Calculations on MoBe3 (R-3m) with DFT (r2SCAN) yield a mass per unit volume of 5.31 g cm⁻³, an energy relative to competing phases of 11 meV atom⁻¹, an atomisation energy per atom of 4.51 eV/atom and an electronic density of states at the Fermi level N(EF) of 0.19 per eV per atom. With optB86b-vdW, we obtain for Bi2Ge3Se6 (R-3m) a mass per unit volume of 6.61 g cm⁻³ and an energy relative to competing phases of 11 meV atom⁻¹. Calculations on LiPrS2 (#166) with DFT (r2SCAN) yield a mass per unit volume of 3.89 g cm⁻³ and an energy relative to competing phases of 35 meV atom⁻¹. Calculations on Zr5Ru19P12 (#189) (spin polarization neglected) with DFT (r2SCAN) yield a mass per unit volume of 8.91 g cm⁻³, an atomisation energy per atom of 6.13 eV/atom and an electronic density of states at the Fermi level N(EF) of 0.385 per eV per atom. With DFT (r2SCAN), we obtain for L21 Ni2NbSn a mass per unit volume of 9.40 g cm⁻³, an energy relative to competing phases of 87 meV atom⁻¹, an atomisation energy per atom of 4.95 eV/atom and an electronic density of states at the Fermi level N(EF) of 0.51 per eV per atom. Experimentally, it has a density of 9.34 g/cm³ (AlCu2Mn type, powder, X-ray density). With r2SCAN+U, we obtain for BiV2O6 (P-1) a mass per unit volume of 6.02 g cm⁻³. With DFT (r2SCAN), we obtain for NbNiSi (#62) a mass per unit volume of 7.43 g cm⁻³, an energy relative to competing phases of -47 meV atom⁻¹, an atomisation energy per atom of 6.01 eV/atom and an electronic density of states at the Fermi level N(EF) of 0.61 per eV per atom. Calculations on iron aluminate (#74) with r2SCAN+U yield a mass per unit volume of 4.29 g cm⁻³ and an energy relative to competing phases of 73 meV atom⁻¹. In experiments on FeAl2O4 (cubic, Fd-3m), the density is 4.3 g/cm³ (298 K). With DFT (r2SCAN), we obtain for Ce3Ta2N6 (#139) a mass per unit volume of 8.93 g cm⁻³, an energy relative to competing phases of -36 meV atom⁻¹, an atomisation energy per atom of 6.77 eV/atom and an electronic density of states at the Fermi level N(EF) of 0.49 per eV per atom. Calculations on MgCrV(PO4)2F2 (P-1) with r2SCAN+U yield a mass per unit volume of 3.39 g cm⁻³ and an energy relative to competing phases of 39 meV atom⁻¹. With DFT (r2SCAN), we obtain for Li3AgSe2 (#72) a mass per unit volume of 4.02 g cm⁻³, an energy relative to competing phases of 18 meV atom⁻¹ and an atomisation energy per atom of 3.20 eV/atom. With DFT (r2SCAN), we obtain for RhPdSb (#11) (spin polarization neglected) a mass per unit volume of 10.52 g cm⁻³, an atomisation energy per atom of 4.47 eV/atom and an electronic density of states at the Fermi level N(EF) of 0.206 per eV per atom.